Calculations on KLaZr2O6 in Fm-3m with r2SCAN meta-GGA (remark: doubtful: it includes the strain energy of another functional's geometry) yield a formation enthalpy of -3.43 eV atom⁻¹.
Calculations on triclinic Li4Rh3CoO8 in P-1, #2 with PBE+U yield a V/N of 9.6 Å3/atom.
With DFT-LDA, we obtain for MnPS3 in C2/m a V/N of 18.5 Å3/atom.
With r2SCAN meta-GGA, we obtain for monoclinic I2O5 in P2_1/c, #14 ((010) biaxial strain, ε_∥ = +3%, ε_⊥ = 0) an electron band mass of 0.89 m_e.